DFT results

Formula; Symmetry; Method; Remark; me* [mₑ]
FrGaS2; C2/c, No. 15; r2SCAN meta-GGA; -; 0.29
Cs2PtS2; Immm, No. 71; HSE12s+SOC; -; 0.89
Cd2BiSbO6; R-3, No. 148; DFT (PBEsol); doubtful; 0.72
Co2GeS4; I-42m, No. 121; TASK; -; 1.02